Computed values

Y2Pt2Ga3 (C2/m) by r2SCAN meta-GGA -> DOS at the Fermi level 0.56 per eV per atom
Sr2CaAg9 (R-3m) by r2SCAN meta-GGA -> perceptual lightness L* 91, redness (a*) 0.00, yellowness (b*) 6, CIE 1976 a,b chroma 6